DFT results

With AM05+SOC, we obtain for Al2CoRh3Ni2 in Fmmm (remark: doubtful: it includes the strain energy of another functional's geometry) an energy of mixing from AlCo2Ni and AlRh2Ni in the P4/mmm structure of 28.34 meV/atom.